{"formula": "La₂NiAuC", "sg": "P4/mmm", "xc": "DFT (r2SCAN)", "rigidity modulus [GPa]": 35.8, "modulus of elasticity in tension [GPa]": 95.5, "Poisson's ratio ν": 0.33, "ρ_calc [g/cm3]": 8.56, "bulk modulus −V(∂P/∂V) [GPa]": 95.1, "universal anisotropic index": 1.3}
{"formula": "MnCrS₄", "sg": "P2/m", "xc": "r2SCAN+rVV10", "average QTAIM atomic volume of Mn [Å³]": 8.9, "average QTAIM atomic volume of Cr [Å³]": 9.0, "average QTAIM atomic volume of S [Å³]": 22.8}
{"formula": "Hf₅Rh₄Cu", "sg": "P4/mmm", "xc": "DFT (r2SCAN)", "interband ε_2 at 3 eV": 7.5, "interband ε_2 at 5 eV": 12}
{"formula": "Cs₂Rb₂CdSb₂", "sg": "R-3m", "xc": "r2SCAN+rVV10", "energy above the convex hull [meV per atom]": 7, "cohesive energy [eV atom⁻¹]": 1.99, "ρ_calc [g/cm3]": 3.64, "DFT+SOC formation energy [eV atom⁻¹]": -0.546}